PET-OMat-S (machine-learned potential) run on AlTaO4 (Cmc2_1), +3% uniaxial strain along [001], other dimensions held finished: strain-induced change in total energy = 4.606 meV/atom, axial stress under uniaxial loading (tensile positive) = 4.023 GPa
PBEsol run on Li3Al2Bi2 (C2/m), -1.6% biaxial strain in the (100) plane (remark: doubtful) finished: strain-induced change in total energy = 1.909 meV/atom
rigid-ion Morse (force field) run on Mn3Co2O5 (R-3m), -0.75% biaxial strain in the (11-20) plane finished: strain-induced change in total energy = 1.009 meV/atom, direction-averaged in-plane stress σ_ip (positive for tension) = -2.101 GPa
PBEsol run on Sc3InGaN5 (Cm), -2.4% biaxial strain in the (001) plane finished: strain-induced change in total energy = 17.09 meV/atom, direction-averaged in-plane stress σ_ip (positive for tension) = -10.29 GPa